First-principles data

WCr, (001) film, about 12 Å thick by hybrid DFT (HSE06) => density of states within about 0.2 eV of the Fermi level 0.665 states/eV per atom